anatase cell of 8 TiO2 units in which yttrium replaces 2 of the titanium atoms and 1 oxygen atom is missing, lowest in energy of the arrangements tried, relaxed to σ_ij = 0, P1 space group, ideal anatase frame with a ≤ b, one domain, fixed-strain response at 0 K by LDA (remark: the same calculation in r2SCAN+rVV10 missed its lab check; the anatase cell is probably only metastable; the anatase cell is partly reconstructed) → lowest principal static permittivity 15.1, middle principal static permittivity 20.8, highest principal static permittivity 24.8